Computed values

- Al3Ni (space group Pnma), 0.2 at.% excess Ni: RPBE + dilute-defect thermodynamics (remark: the same calculation in r2SCAN missed its lab check on diffusion in compounds) effective activation energy for Al vacancy-mediated diffusion along the a axis at 300 °C (formation + migration) 1.64 eV, effective activation energy for Al interstitial-mediated diffusion along the a axis at 300 °C (formation + migration) 2.73 eV, effective activation energy for Ni interstitial-mediated diffusion along the a axis at 300 °C (formation + migration) 1.60 eV